r²SCAN run on monoclinic SrPdZrS3 in P21/m finished: elastic constant (C44) = 39.2 GPa, elastic constant (C55) = 21.7 GPa, elastic constant (C66) = 54.1 GPa, elastic constant (C15) = -1.7 GPa, elastic constant (C25) = 4.3 GPa, elastic constant (C35) = 12.2 GPa
r²SCAN run on tetragonal Sr2Mn2CuAs2O2 in I-4m2 finished: mean Bader charge (Sr) = 1.50 e, mean Bader charge (Mn) = 1.13 e, mean Bader charge (Cu) = 0.09 e, mean Bader charge (As) = -1.28 e, mean Bader charge (O) = -1.40 e
r²SCAN+U run on monoclinic BaCeCl4 in C2/c finished: density = 3.84 g/cm³
r²SCAN run on orthorhombic BaSrAu3 in Cmcm finished: elastic constant (C44) = 18.8 GPa, elastic constant (C55) = 26.3 GPa, elastic constant (C66) = 16.8 GPa
r²SCAN run on tetragonal Ba2AgAu4In3 in P-4m2 finished: electrons per atom (filled shells, In 5s) = 1.5, band centre from the Fermi level (filled shells, In 5s) = -5.46 eV, electrons per atom (filled shells, In 5p) = 2.5, band centre from the Fermi level (filled shells, In 5p) = -2.66 eV
r²SCAN run on pyrochlore Y2Hf2O7 in Fd-3m finished: shear modulus = 103 GPa, Young's modulus = 260 GPa, Poisson ratio = 0.26, density = 7.51 g/cm³, hydrostatic bulk modulus = 182 GPa, universal anisotropy index = 0.02
r²SCAN run on tetragonal Pt9Ga2Sn in P4/mmm finished: energy of formation = -0.4 eV/atom
r²SCAN run on monoclinic Ta8NbW2 in C2/m finished: volume = 18 Å³/atom
r²SCAN+rVV10 run on tetragonal Ba3ZrS5 in I4/mcm finished: mean Bader basin volume (Ba) = 26.7 Å³, mean Bader basin volume (Zr) = 14.3 Å³, mean Bader basin volume (S) = 32.5 Å³
HSE06 run on orthorhombic YAsS in Pnma finished: calculated band gap = 0.0 eV
r²SCAN run on trigonal RuPd7Pt4 in P-3m1 finished: volume = 15 Å³/atom
r²SCAN run on monoclinic SnAs2O4 in P21/c finished: volume = 17 Å³/atom